DFT results

a bilayer of MoSiGeN4 (N-Ge-N-Mo-N-Si-N from the bottom) on WSi2N4 sliding from AbBcBbA BaAcAaB to AbBcBbA CbBaBbC stacking, sites lettered from the bottom, anions in capitals, strained to a common lattice | LDA (remark: not checked against measurements) | lattice parameter: 2.905 Å | shift in the vacuum electrostatic potential step, Δ(V_above − V_below): -100.5 mV | reversible 2D polarisation P⊥ (half the absolute change in perpendicular dipole moment per unit area): 0.445 pC/m | sliding barrier (out of AbBcBbA BaAcAaB stacking): 39.46 meV per unit cell | sliding barrier per area (out of AbBcBbA BaAcAaB stacking): 5.400 meV/Å² | sliding barrier (out of AbBcBbA CbBaBbC stacking): 0.35 meV per unit cell